Simulation summary

Q: What does DFT (LDA) give for the (100) surface of ScAgAs2 (P4/nmm) (9.6 Å film) (remark: doubtful: it includes the strain energy of another functional's geometry)?
A: The surface energy is 1.30 J/m².

Q: What does MACE-MPA-0 (machine-learned potential) give for the LaMnRuP$_2$(100) surface (#119) (10.0 Å film)?
A: The surface energy is 1.43 J/m².

Q: What does DFT-r2SCAN give for the Ru$_4$PdSi$_5$(110) surface (#123) (6.2 Å film)?
A: The surface energy is 1.44 J/m².

Q: What does DFT (LDA) give for the Ca$_3$Rh(010) surface (#62) (9.3 Å film) (remark: doubtful: it includes the strain energy of another functional's geometry)?
A: The surface energy is 0.79 J/m².

Task: estimate the PBEsol+D3(BJ) result for the GaAl$_3$N$_2$P$_2$(11-20) surface (#156) (8.7 Å film) (remark: doubtful: it includes the strain energy of another functional's geometry).
Answer: surface energy 0.89 J/m²

Task: estimate the rSCAN result for the (110) surface of SrCaSi (F-43m) (12.9 Å film) (remark: doubtful: it includes the strain energy of another functional's geometry).
Answer: surface energy 0.68 J/m²

Task: estimate the r²SCAN+SOC result for the (10-10) surface of Ba2Ag (P-3m1) (16.4 Å film).
Answer: surface energy 0.41 J/m²

Task: estimate the DFT-r2SCAN result for the (11-20) surface of CdZn3Se2Te2 (R3m) (10.5 Å film).
Answer: surface energy 0.31 J/m²